| compound | space group | case | functional | result |
|---|---|---|---|---|
| MgZn2O3 | Imm2 | +2% uniaxial strain along [010] | PBE | length of lattice vector a 3.289 Å; unit-cell edge length b 9.995 Å; c-axis lattice parameter 4.517 Å; mass density 4.542 g/cm³; nearest-neighbor distance averaged over all atoms 1.995 Å; shortest Mg nearest-neighbour distance 1.982 Å |
| Bi$_{2}$GaInS$_{6}$ | P-6m2, no. 187 | uniaxial strain ∥ [0001]: +1.5% | PBEsol | length of lattice vector a 4.227 Å; c-axis lattice parameter 15.79 Å; mass density 5.404 g/cm³; nearest-neighbor distance averaged over all atoms 2.548 Å; shortest In nearest-neighbour distance 2.440 Å; maximum distance from In to its first-shell neighbors 2.642 Å |